First-principles data

| Compound | System | Theory | Remark | Saddle-point energy relative to the neutral site and H2 at infinite separation [eV] | Energy change from the isolated neutral site and gaseous H2 to the final state [eV] |
|---|---|---|---|---|---|
| O vacancy near the HfO2/SiO2/Si0.75Ge0.25(001) interface (Si0.75Ge0.25 strained to Si) | 0.7 Å into the amorphous SiO2 from interface 1, the upper (001) face of Si0.75Ge0.25 against SiO2, total charge 0, reaction: Si-Si + H2 → Si-H + H-Si | DFT-r2SCAN | one path at one site in one model; not checked against measurements | 1.59 | -0.76 |
| an O vacancy near the interface of amorphous Al2O3 on amorphous In3GaZn2O8 | 2.6 Å into the amorphous In3GaZn2O8 from interface 1, total charge 0, reaction: the O vacancy + H2 → 2 H on its cations | DFT-HSE06 | one path at one site in one model; not checked against measurements | 1.46 | 0.47 |